Compound  Case  Theory  Result
gaseous VCl3(NEt2)  name: trichloro(diethylamido)vanadium  ωB97X-D3(BJ)  highest Hirshfeld spin population on one Cl atom 0.03; Hirshfeld spin population on the diethylamido ligand -0.14
gaseous WCl5(NMe3)⁻  triplet, anion of: pentachloro(trimethylamine)tungsten  ωB97X-D3(BJ)  highest Hirshfeld spin population on one Cl atom 0.13; Hirshfeld spin population on the trimethylamine ligand 0.05